r2SCAN+U predicts that Rb2Ca2NpO6 (C2/m) has a local magnetic moment on Np of 1.07 μB.
r2SCAN+rVV10 gives Cr1 Ge1 Se3 Tl1 (P2_1/m, No. 11) a local magnetic moment on Cr of 2.91 μB.
DFT (r2SCAN) predicts that As2 Ce1 Pd2 (I4/mmm, No. 139) has a local magnetic moment on Ce of 0.94 μB.
DFT (r2SCAN) predicts that Ca1 Co1 Ge2 Mn1 (I-4m2, No. 119) has a local magnetic moment on Mn of 3.36 μB, a local magnetic moment on Co of -1.15 μB and a local magnetic moment on Ge of -0.06 μB.